* monoclinic hafnia in P21/c, No. 14, defect pair of tungsten at the hafnium position and yttrium at the hafnium position (W_{Hf}–Y_{Hf}), charge +1, atom: Y with 7 O at 2.15 to 2.37 Å, part of the defect: HSE06 ΔSCF on r2SCAN geometries (remark: such values missed their lab check, which had only other elements) Y 3d binding energy minus that of yttrium substituting for hafnium in charge state -1 0.64 eV
* lone F ad-atom directly on ZrN(100), with no layer in between: transition-state theory on rev-vdW-DF2 with r2SCAN+rVV10's prefactor (remark: the same calculation in r2SCAN+rVV10 missed its lab check on barriers; the program warned about an electronic state) single-path hopping rate in the most favorable direction at 25 °C 1200 s⁻¹, single-path hopping rate in the most favorable direction at 100 °C 88000 s⁻¹, single-path hopping rate in the most favorable direction at 250 °C 1.2e+07 s⁻¹, single-path hopping rate in the most favorable direction at 400 °C 1.9e+08 s⁻¹
* Ta(CH3)Cl2* → TaCl2* + CH3* on the N-terminated ε-TaN(10-11) surface: rev-vdW-DF2 (remark: this method missed its lab check) barrier height from the adsorbed reactant to the transition state 0.72 eV
* zircon-type hafnium silicate, arsenic interstitial (As_{i}), Δμ_i = 0 for all elements, relative to the elemental phases: rev-vdW-DF2 with HSE06 band edges (remark: a lower state may be missing; not checked against measurements) formation energy for E_F in the middle of the band gap 7.91 eV, preferred defect charge q with the electron chemical potential at mid-gap 1 e